DFT results

| crystal | system | functional | remark | result |
|---|---|---|---|---|
| α-cristobalite SiO2(101) with 4.9 single Si-OH groups per nm² | reaction O-Ru(C5H5)* + N2H4 → O-Ru(NHNH2)* + CpH (co-reactant's ligand exchange; following O-H* + RuCp2 → O-Ru(C5H5)* + CpH; the grafted Ru is bonded to one O and one OH of the surface), 1.63 nm² surface cell | ωB97M-V//r2SCAN+rVV10 | not checked against measurements | binding energy before reaction (negative if bound) -1.48 eV; reaction energy ΔE, separated reactants → separated products 2.79 eV; reaction energy from separated reactants to separated products, best site found 1.74 eV; reaction energy from separated reactants to adsorbed products, before desorption 0.34 eV; energy needed to release the adsorbed product into the gas phase 2.45 eV |
| β-Si3N4(0001) bearing 6.0 NH2 groups and 6.0 NH groups per nm² | reaction N-H* + MoF6 → N-MoF5* + HF (first ligand exchange), 1.50 nm² surface cell | rev-vdW-DF2//r2SCAN+rVV10 | not checked against measurements | binding energy before reaction (negative if bound) -0.80 eV |
| hydroxylated α-Al2O3(1-102), with 4.1 terminal OH and 4.1 bridging OH per nm² | reaction O-H* + HfCl4 → O-HfCl3* + HCl (first ligand exchange), 1.22 nm² surface cell | ωB97M-V//r2SCAN+rVV10 | not checked against measurements | binding energy before reaction (negative if bound) -3.19 eV; reaction energy ΔE, separated reactants → separated products -2.03 eV; reaction energy from separated reactants to separated products, best site found -2.29 eV; reaction energy from separated reactants to adsorbed products, before desorption -2.33 eV; energy needed to release the adsorbed product into the gas phase 0.30 eV |
| bare (101) surface of anatase TiO2 | etch step SF4(g) → F (on 1 Ti) + SF3 (on 1 O) (SF4 breaking its S-F bond), 1.16 nm² surface cell | r2SCAN+rVV10 | not checked against measurements | binding energy of the reactant to the surface (negative if bound) -1.14 eV; product energy relative to the separated reactants -1.10 eV |
| adsorbate-free Si(001)-(2×1) | reaction SiH3CH3(g) → SiH2CH3* + H* (dissociative adsorption; SiH2CH3 goes to the Ge atom and H to the Si atom) at the two atoms of one dimer (bare Si and bare Ge), 2.36 nm² surface cell | r2SCAN+rVV10 | not checked against measurements | binding energy before reaction (negative if bound) -0.66 eV; reaction energy from separated reactants to product -2.05 eV |
| Si(001)-(2×1):Cl surface, apart from the reacting sites | reaction Si2H6(g) → SiH3* + SiH3* (dissociative adsorption) at the two atoms of one dimer (bare Si and bare Si), 2.36 nm² surface cell | HSE06-D3(BJ)//r2SCAN+rVV10 with a ωB97M-V cluster correction | not checked against measurements | binding energy before reaction (negative if bound) -0.76 eV; reaction energy from separated reactants to product -2.79 eV |
| bare monoclinic HfO2(-111) | ligand transfer O* + NbF5 → O-NbF4* + F*, which hands F to a top Hf atom (originally bonded to 6 O), 1.31 nm² cell | RPBE//r2SCAN+rVV10 | not checked against measurements | initial-state adsorption energy E_ads (negative values indicate binding) -1.73 eV; reaction energy relative to the separated reactants -1.38 eV; reaction energy from the separated reactants to the product, at the best site found -1.66 eV |
| clean (11-20) surface of GaN | reaction H2O(g) → OH* + H* (dissociative adsorption; OH goes to the Ga atom and H to the N atom) at two bonded surface atoms (bare Ga and bare N), 1.14 nm² surface cell | HSE06-D3(BJ)//r2SCAN+rVV10 | not checked against measurements | binding energy before reaction (negative if bound) -1.51 eV; reaction energy from separated reactants to product -1.66 eV |
| 4H-SiC(0001), with one H on each top Si atom | etch step (*C)3SiH + HCl(g) → (*C)3SiCl + H2(g) (HCl replacing H), 0.98 nm² cell | HSE06-D3(BJ)//r2SCAN+rVV10 with a CCSD(T) cluster correction | not checked against measurements; on the hexagonally stacked one of this polytype's two terraces | binding energy of the reactant to the surface (negative if bound) -0.12 eV; overall reaction energy (isolated reactants to isolated products) -0.96 eV; reaction energy from separated reactants to adsorbed products -1.00 eV; energy required to desorb the volatile reaction product 0.04 eV |
| Ge(100)-(2×1):SH,H with one SH and one H per dimer and the SH groups aligned along one side of the row | reaction S-H* + SiMe3(NMe2) → S-SiMe3* + HNMe2 (first ligand exchange), 1.28 nm² surface cell | rev-vdW-DF2//r2SCAN+rVV10 | not checked against measurements | binding energy before reaction (negative if bound) -0.55 eV; reaction energy ΔE, separated reactants → separated products -0.42 eV; reaction energy from separated reactants to adsorbed products, before desorption -0.78 eV; energy needed to release the adsorbed product into the gas phase 0.36 eV |
| clean GaAs(001)-β2(2×4) | reaction GaCl3(g) → GaCl2* + Cl* (dissociative adsorption; GaCl2 goes to the Ga atom and Cl to the As atom) at a threefold atom at the trench's edge and the dimer atom that it bears (bare Ga and bare As), 2.55 nm² cell | ωB97M-V//r2SCAN+rVV10 | not checked against measurements | binding energy before reaction (negative if bound) -1.68 eV; reaction energy at the most stable site found, from separated reactants to product -1.11 eV |